Computed values

| Crystal | Case | Functional | Remark | Bond length C-H [Å] | Bond length C-O [Å] | Bond length C-C [Å] | Height above the adsorbate-free surface's top heavy atom [Å] |
|---|---|---|---|---|---|---|---|
| hydroxylated (001) face of anatase-phase TiO2 bearing 4.7 terminal OH groups per square nanometer | C atom (bonded to H, O and C) of intact adsorbed MeCHO, adsorbate coverage of 0.78 per nm² | r²SCAN+rVV10 | the real surface's full reconstruction is left out; at best metastable, as a reacted form is lower | 1.10 | 1.22 | 1.48 | 1.1 |